DFT results

When vacancy-compensated Ba-doped Pca2₁ HfO2, Ba on 3.12% of cation sites and vacancies on 1.56% of O sites (biaxially strained (-2%) (111) film, single Hf31BaO63 SQS, coherent polarization reversal through the tetragonal structure) is calculated with r²SCAN+rVV10 (remark: the tetragonal structure is no minimum here, so the path may pass by others), the anion switching displacement relative to the cations (mean) is 0.555 Å and the effective charge per anion over the polarization reversal path is -1.96 e.